Computed values

Task: estimate the HSE06 on r2SCAN geometries result for a Ga atom (bonded to 4 O; 3.92 Å from the defect) at interstitial H (charge +1; as a hydroxyl; nearest metals In at 2.7 Å, Ga at 2.7 Å, In at 2.7 Å, Ga at 2.8 Å and In at 2.9 Å) in amorphous In-Ga-O with In:Ga = 1:1 (remark: such values missed their lab check; a learned potential made the glass; includes a lasting rearrangement of the glass).
Answer: ⁷¹Ga quadrupolar coupling constant C_Q 8.9 MHz

Q: What does r2SCAN with semicore states give for a Ga atom (bonded to 4 O at 1.78 to 1.90 Å) in amorphous InGaZnO4 (defect-free, quenched sample 3) (remark: such values missed their lab check; a learned potential made the glass)?
A: The ⁷¹Ga quadrupolar coupling constant C_Q is 18.0 MHz.

Task: estimate the r2SCAN meta-GGA result for a Ga atom (bonded to 4 O and 1 H; to 5 O without the defect; 1.80 Å from the defect) at an O vacancy holding two H (charge 0; as two H on metals; the missing O was bonded to 4 Ga; nearest metals Ga at 1.8 Å, Ga at 2.1 Å, Ga at 2.2 Å, Ga at 2.3 Å and Ga at 3.2 Å) in amorphous Ga2O3 (remark: such values missed their lab check; a learned potential made the glass).
Answer: ⁷¹Ga quadrupolar coupling constant C_Q -15.3 MHz and ηQ 0.38

Task: estimate the HSE06 on r2SCAN geometries result for a Ga atom (neighbours O at 1.84, 1.85 and 1.91 Å; H at 1.62 Å; nearest metal Zn at 2.69 Å; 1.62 Å from the defect) at an O vacancy holding one H (charge +1; as H on metal; the missing O was bonded to 2 Ga and 1 Zn; nearest metals Ga at 1.8 Å, Zn at 1.9 Å, Ga at 2.6 Å, Ga at 2.7 Å and Ga at 3.7 Å) in non-crystalline In–Ga–Zn oxide with [In]:[Ga]:[Zn] = 2:1:1 (remark: such values missed their lab check; a learned potential made the glass).
Answer: ⁷¹Ga quadrupolar coupling constant C_Q 21.7 MHz and ηQ 0.80